Simulation summary

Calculations on monoclinic ordered InSe0.75S0.25 (Cm, No. 8) with r²SCAN+D4 yield a cell volume per atom of 29.0 Å^3/atom. Calculations on monoclinic Rb2Li2PtO4 (C2/m, No. 12) with SevenNet-0 (machine-learned potential) yield a cell volume per atom of 13.6 Å^3/atom. With SevenNet-l3i5 (machine-learned potential), we obtain for triclinic AgCaAlTe3 (P1, No. 1) (remark: doubtful) a Hill-averaged shear modulus GH of 11.11 GPa, an E_VRH of 30.31 GPa, a frequency of the highest optical mode at Γ in the computed cell of 305.5 cm^-1, a ν (Hill average) of 0.364, a polycrystalline longitudinal sound velocity of 3.282 km/s and a shear sound speed (polycrystalline) of 1.515 km/s. Calculations on InS (Pnnm) (+1% biaxial strain in the (100) plane) with optB88-vdW yield a ΔE vs. the undeformed cell of 1.071 meV/atom and an average of the two in-plane principal stresses (tension taken as positive) of 0.635 GPa. Calculations on tetragonal Ta2PdAu3 (P4mm, No. 99) with DFT (PBEsol) yield an electronic density of states near the Fermi level (within about 0.2 eV) of 0.631 states/eV per atom. With DFT (PBEsol), we obtain for tetragonal Ac2SeSBr2 (P-4m2, No. 115) ((001) in-plane biaxial strain of +0.5%) a min. optical phonon freq. at Γ (imag. as negative) of 53.72 cm^-1, an average electronic part of the relative permittivity of 5.197, a direction-averaged n(0) of 2.280 and a ne − no of -0.116. Calculations on tetragonal Ba2LiAuO4 (P4/mmm, No. 123) with DFT (PBEsol) yield a min. optical phonon freq. at Γ (imag. as negative) of 75.56 cm^-1. Calculations on orthorhombic TiNb2Al9 (Fmmm, No. 69) with PET-MAD-S 1.6 (machine-learned potential) yield a min. optical phonon freq. at Γ (imag. as negative) of 107.0 cm^-1. With HSEsol, we obtain for Co5Li (P4/mmm) a calculated band-gap energy of 0.00 eV. Calculations on monoclinic KMgCuSe2 (P2/c, No. 13) with hybrid DFT (HSE06) yield a calculated direct gap Eg,dir of 3.454 eV. With SCAN0, we obtain for trigonal ZrMo2S8 (P-3m1, No. 164) a calculated band-gap energy of 1.86 eV. With SevenNet-0 (machine-learned potential), we obtain for tetragonal Hf2TiNbN (P4/mmm, No. 123) a cell volume per atom of 17.4 Å^3/atom. Calculations on orthorhombic HfScTa2Ga2 (Imma, No. 74) with DFT (r2SCAN) yield a cell volume per atom of 18.9 Å^3/atom. With DFT (LDA), we obtain for hexagonal Mg5CdO6 (P-6m2, No. 187) an E_form of -2.78 eV atom⁻¹. Calculations on hexagonal TaSnSe2 (P-6m2, No. 187) (-1.5% strain applied along the [1-100] axis) with DFT (r2SCAN) yield a min. optical phonon freq. at Γ (imag. as negative) of 32.01 cm^-1. Calculations on orthorhombic TiPtZn (Cmcm, No. 63) (lattice parameters set to HfPtZn values) with hybrid DFT (HSE06) yield an electronic density of states near the Fermi level (within about 0.2 eV) of 0.362 states/eV per atom.